Compound; Space group; Theory; Result
Sc2CAs; P63/mmc; DFT (r2SCAN); DOS-weighted average of E − EF over occupied As 4p states -2.63 eV
PdAsSe4; P2/m; r²SCAN+rVV10; DOS-weighted average of E − EF over occupied Se 4p states -3.16 eV